According to DD-PBE0 on HSE06 geometries, Fe_i in diamond-cubic Ge (space group Fd-3m) (at the measured lattice, charge +1, spin 3/2, about C3v symmetry, nucleus: Ge with 4 Ge at 2.45 to 2.53 Å and 1 Fe at 2.79 Å, 2.79 Å from the atom with the most spin, mean of 3 alike) (remark: the isotropic part lacks core polarization) has an isotropic ⁷³Ge hyperfine constant of -3.93 MHz and an anisotropic ⁷³Ge hyperfine coupling constant b (A∥ = a + 2b) of -0.52 MHz.